First-principles data

| Formula | Case | Method | Remark | net atomic charge of molybdenum in the Hirshfeld scheme [e] | Hirshfeld charge on the vinyltrimethylsilane ligand [e] | Lowest sum of C and O Hirshfeld charges within one carbonyl ligand [e] | Most positive carbonyl ligand charge (Hirshfeld) [e] | Hirshfeld spin population ρ$_{spin}$(Mo) | Hirshfeld spin population on the vinyltrimethylsilane ligand |
|---|---|---|---|---|---|---|---|---|---|
| gaseous Mo(vtms)(CO)4⁺ | doublet, cation of: tetracarbonyl(vinyltrimethylsilane)molybdenum | ωB97X-D3(BJ) | a structure keeps a stray imaginary mode | 0.39 | 0.35 | 0.05 | 0.10 | 0.71 | 0.06 |